Compound & Case & Method & Remark & Al 2p binding energy shift with respect to the pristine bulk [eV] \\
\hline
alpha-alumina & pair made of an interstitial H atom and an interstitial H atom (Hᵢ–Hᵢ), charge +2, atom: Al with 6 O at 1.80 to 2.02 Å, part of the defect & PBEsol ΔSCF on r2SCAN geometries & such values missed their lab check, which had only other elements & 1.01 \\